Task: estimate the LAK on r2SCAN geometries result for a Ga atom (bonded to 4 O; 2.34 Å from the defect) at interstitial H (charge +1; as a hydroxyl; nearest metals Ga at 2.3 Å, Ga at 2.5 Å, Ga at 2.6 Å, In at 2.8 Å and In at 2.9 Å) in amorphous In-Ga oxide (In:Ga = 1:2) (remark: such values missed their lab check; a learned potential made the glass).
Answer: ⁷¹Ga quadrupole coupling C_Q (eQV_zz/h) 26.7 MHz

Task: estimate the r2SCAN meta-GGA result for a Ga atom (bonded to 4 O; 3.93 Å from the defect) at an O vacancy holding two H (charge 0; as two H on metals; the missing O was bonded to 4 Zn; nearest metals Zn at 1.6 Å, Zn at 1.8 Å, Zn at 2.3 Å, Zn at 2.6 Å and Zn at 3.4 Å) in amorphous Ga-Zn-O with Ga:Zn = 1:2 (remark: such values missed their lab check; a learned potential made the glass).
Answer: ⁷¹Ga quadrupole coupling C_Q (eQV_zz/h) 11.9 MHz and EFG asymmetry parameter η 0.83

Task: estimate the HSE06 on r2SCAN geometries result for a Ga atom (bonded to 4 O; 3.94 Å from the defect) at interstitial H (charge +1; as a hydroxyl; nearest metals Ga at 2.5 Å, Ga at 2.6 Å, In at 2.8 Å, Ga at 2.8 Å and Ga at 2.8 Å) in amorphous In-Ga-O with In:Ga = 1:5 (remark: such values missed their lab check; a learned potential made the glass; includes a lasting rearrangement of the glass).
Answer: ⁷¹Ga quadrupole coupling C_Q (eQV_zz/h) -20.2 MHz

Q: What does HSE06 on r2SCAN geometries give for a Ga atom (bonded to 5 O; 2.60 Å from the defect) at interstitial H (charge +1; as a hydroxyl; nearest metals Zn at 2.4 Å, Ga at 2.4 Å, Zn at 2.4 Å, Ga at 2.6 Å and Zn at 3.0 Å) in amorphous Ga-Zn-O with Ga:Zn = 1:1 (remark: such values missed their lab check; a learned potential made the glass; the sign means little, as η is near 1)?
A: The ⁷¹Ga quadrupole coupling C_Q (eQV_zz/h) is -13.2 MHz.

Q: What does HSE06 on r2SCAN geometries give for a Ga atom (bonded to 4 O; 2.69 Å from the defect) at an O vacancy (charge +2; the missing O was bonded to 1 Ga and 3 Zn; nearest metals Zn at 2.4 Å, Zn at 2.5 Å, Zn at 2.6 Å, Ga at 2.7 Å and In at 3.1 Å) in amorphous oxide with a metal composition of In:Ga:Zn = 3:2:1 (remark: such values missed their lab check; a learned potential made the glass)?
A: The ⁷¹Ga quadrupole coupling C_Q (eQV_zz/h) is 27.5 MHz.

Q: What does LAK on r2SCAN geometries give for a Ga atom (bonded to 4 O; 2.66 Å from the defect) at interstitial H (charge -1; as a hydroxyl; nearest metals Ga at 2.4 Å, Ga at 2.5 Å, Ga at 2.7 Å, Ga at 2.7 Å and Ga at 2.8 Å) in amorphous form of Ga2O3 (remark: such values missed their lab check; a learned potential made the glass; metals trap two of the electrons)?
A: The ⁷¹Ga quadrupole coupling C_Q (eQV_zz/h) is -14.6 MHz.

Task: estimate the HSE06 on r2SCAN geometries result for a Ga atom (bonded to 4 O; 3.81 Å from the defect) at an O vacancy (charge +2; the missing O was bonded to 2 Ga and 1 Zn; nearest metals Ga at 2.0 Å, Ga at 2.4 Å, Zn at 2.9 Å, Ga at 3.0 Å and Zn at 3.7 Å) in amorphous Ga-Zn-O with Ga:Zn = 2:1 (remark: such values missed their lab check; a learned potential made the glass; includes a lasting rearrangement of the glass).
Answer: ⁷¹Ga quadrupole coupling C_Q (eQV_zz/h) 23.4 MHz

Q: What does LAK on r2SCAN geometries give for a Ga atom (bonded to 4 O; 3.37 Å from the defect) at interstitial H (charge -1; as H on metal; nearest metals Ga at 1.5 Å, Ga at 2.5 Å, Ga at 2.8 Å, Ga at 2.9 Å and Ga at 2.9 Å) in amorphous Ga-Zn-O with Ga:Zn = 5:1 (remark: such values missed their lab check; a learned potential made the glass; usually not the lowest form at this charge; includes a lasting rearrangement of the glass)?
A: The ⁷¹Ga quadrupole coupling C_Q (eQV_zz/h) is 19.9 MHz.

Task: estimate the r2SCAN meta-GGA result for a Ga atom (bonded to 4 O at 1.83 to 1.88 Å) in amorphous In-Ga-Zn oxide (In:Ga:Zn = 2:1:3) (defect-free, quenched sample 3) (remark: such values missed their lab check; a learned potential made the glass).
Answer: ⁷¹Ga quadrupole coupling C_Q (eQV_zz/h) 12.6 MHz and EFG asymmetry parameter η 0.45

Q: What does HSE06 on r2SCAN geometries give for a Ga atom (bonded to 4 O at 1.82 to 1.91 Å) (the higher in coupling of 2 such) in amorphous In-Ga-Zn oxide (In:Ga:Zn = 2:3:1) (defect-free, quenched sample 7) (remark: such values missed their lab check; a learned potential made the glass; the sign means little, as η is near 1)?
A: The ⁷¹Ga quadrupole coupling C_Q (eQV_zz/h) is 25.4 MHz.

Q: What does HSE06 on r2SCAN geometries give for a Ga atom (bonded to 4 O; 2.89 Å from the defect) at interstitial H (charge -1; as a hydroxyl; nearest metals In at 2.5 Å, Ga at 2.7 Å, In at 2.8 Å, In at 2.8 Å and Ga at 2.9 Å) in amorphous In-Ga oxide (In:Ga = 2:1) (remark: such values missed their lab check; a learned potential made the glass; it may ionize in a larger cell; metals trap two of the electrons, and in HSE06 such forms are almost never as stable as charge +1; includes a lasting rearrangement of the glass)?
A: The ⁷¹Ga quadrupole coupling C_Q (eQV_zz/h) is -17.1 MHz.

Task: estimate the r2SCAN meta-GGA result for a Ga atom (bonded to 5 O at 1.82 to 2.14 Å) in amorphous oxide with a metal composition of In:Ga:Zn = 3:1:1 (defect-free, quenched sample 7) (remark: such values missed their lab check; a learned potential made the glass).
Answer: ⁷¹Ga quadrupole coupling C_Q (eQV_zz/h) -28.7 MHz and EFG asymmetry parameter η 0.30

Task: estimate the HSE06 on r2SCAN geometries result for a Ga atom (bonded to 5 O; 2.73 Å from the defect) at interstitial H (charge -1; as H on metal; nearest metals In at 1.7 Å, Ga at 2.7 Å, In at 2.8 Å, Ga at 2.8 Å and Ga at 3.4 Å) in amorphous In-Ga-O with In:Ga = 1:1 (remark: such values missed their lab check; a learned potential made the glass; usually not the lowest form at this charge).
Answer: ⁷¹Ga quadrupole coupling C_Q (eQV_zz/h) 16.5 MHz

Task: estimate the LAK on r2SCAN geometries result for a Ga atom (bonded to 4 O; 3.77 Å from the defect) at an O vacancy (charge 0; the missing O was bonded to 1 In, 2 Ga and 1 Zn; nearest metals Ga at 1.5 Å, Zn at 1.7 Å, Ga at 2.3 Å, In at 2.3 Å and Ga at 3.5 Å) in amorphous In-Ga-Zn oxide (In:Ga:Zn = 1:4:1) (remark: such values missed their lab check; a learned potential made the glass).
Answer: ⁷¹Ga quadrupole coupling C_Q (eQV_zz/h) -15.7 MHz

Q: What does LAK on r2SCAN geometries give for a Ga atom (bonded to 4 O; 3.99 Å from the defect) at an O vacancy holding one H (charge -1; as H on metal; the missing O was bonded to 1 Ga and 3 Zn; nearest metals Ga at 1.7 Å, Zn at 1.8 Å, Zn at 2.3 Å, Zn at 2.6 Å and Zn at 3.1 Å) in amorphous Ga-Zn oxide (Ga:Zn = 1:5) (remark: such values missed their lab check; a learned potential made the glass; it may ionize in a larger cell; metals trap two of the electrons, and in HSE06 such forms are almost never as stable as charge +1)?
A: The ⁷¹Ga quadrupole coupling C_Q (eQV_zz/h) is -13.4 MHz.

Task: estimate the HSE06 on r2SCAN geometries result for a Ga atom (bonded to 4 O at 1.80 to 1.87 Å) in amorphous In-Ga-Zn oxide (In:Ga:Zn = 10:1:1) (defect-free, quenched sample 6) (remark: such values missed their lab check; a learned potential made the glass).
Answer: ⁷¹Ga quadrupole coupling C_Q (eQV_zz/h) 15.9 MHz

Q: What does r2SCAN meta-GGA give for a Ga atom (bonded to 4 O at 1.82 to 1.86 Å) (the higher in coupling of 2 such) in amorphous oxide with a metal composition of In:Ga:Zn = 2:1:2 (defect-free, quenched sample 5) (remark: such values missed their lab check; a learned potential made the glass)?
A: The ⁷¹Ga quadrupole coupling C_Q (eQV_zz/h) is 13.5 MHz and the EFG asymmetry parameter η is 0.67.

Q: What does LAK on r2SCAN geometries give for a Ga atom (bonded to 4 O; 2.37 Å from the defect) at interstitial H (charge -1; as a hydroxyl; nearest metals Ga at 2.4 Å, Zn at 2.6 Å, In at 3.0 Å, Ga at 3.1 Å and Ga at 3.5 Å) in amorphous In-Ga-Zn oxide (In:Ga:Zn = 1:2:1) (remark: such values missed their lab check; a learned potential made the glass; it may ionize in a larger cell; metals trap two of the electrons, and in HSE06 such forms are almost never as stable as charge +1)?
A: The ⁷¹Ga quadrupole coupling C_Q (eQV_zz/h) is -13.4 MHz.

Task: estimate the LAK on r2SCAN geometries result for a Ga atom (bonded to 5 O; 3.87 Å from the defect) at an O vacancy holding one H (charge -1; as H on metal; the missing O was bonded to 3 In; nearest metals In at 1.7 Å, In at 1.8 Å, In at 2.2 Å, Zn at 3.1 Å and In at 3.2 Å) in amorphous form of InGaZnO4 (remark: such values missed their lab check; a learned potential made the glass; it may ionize in a larger cell; metals trap two of the electrons, and in HSE06 such forms are almost never as stable as charge +1).
Answer: ⁷¹Ga quadrupole coupling C_Q (eQV_zz/h) -27.7 MHz

Q: What does LAK on r2SCAN geometries give for a Ga atom (bonded to 4 O; 3.99 Å from the defect) at interstitial H (charge -1; as H on metal; nearest metals Zn at 1.7 Å, Ga at 1.9 Å, Ga at 2.8 Å, In at 2.8 Å and Zn at 2.9 Å) in amorphous In-Ga-Zn oxide (In:Ga:Zn = 1:3:6) (remark: such values missed their lab check; a learned potential made the glass; usually not the lowest form at this charge)?
A: The ⁷¹Ga quadrupole coupling C_Q (eQV_zz/h) is 9.5 MHz.

Task: estimate the LAK on r2SCAN geometries result for a Ga atom (neighbours O at 1.82, 1.85 and 1.86 Å; H at 1.56 Å; nearest metal Ga at 3.01 Å; 1.56 Å from the defect) at an O vacancy holding two H (charge +2; as one H on metal and a hydroxyl; the missing O was bonded to 2 In and 2 Ga; nearest metals Ga at 1.8 Å, In at 2.4 Å, Ga at 2.4 Å, In at 2.4 Å and Ga at 3.4 Å) in amorphous In-Ga-O with In:Ga = 3:1 (remark: such values missed their lab check; a learned potential made the glass).
Answer: ⁷¹Ga quadrupole coupling C_Q (eQV_zz/h) 16.8 MHz and EFG asymmetry parameter η 0.85

Task: estimate the r2SCAN meta-GGA result for a Ga atom (bonded to 4 O; 3.66 Å from the defect) at an O vacancy (charge +2; the missing O was bonded to 2 Ga and 1 Zn; nearest metals Ga at 1.9 Å, Zn at 2.6 Å, Ga at 2.6 Å, Ga at 3.3 Å and Zn at 3.4 Å) in amorphous oxide with a metal composition of In:Ga:Zn = 1:3:2 (remark: such values missed their lab check; a learned potential made the glass).
Answer: ⁷¹Ga quadrupole coupling C_Q (eQV_zz/h) -23.1 MHz and EFG asymmetry parameter η 0.52